CdGe₂Br₆ [C2/m, No. 12]
functional: rev-vdW-DF2
volume: 29 Å³ per atom

ZrTiTa12W2 [Fm-3], +2% uniaxial strain along [110]
functional: PBEsol
volume: 18 Å³ per atom

Cs2CrBr6 [Fm-3m], +1% uniaxial strain along [110]
functional: PET-OMat-S (machine-learned potential)
volume: 37 Å³ per atom

YInTi₂O₇ [Imma, No. 74]
functional: r2SCAN
volume: 11 Å³ per atom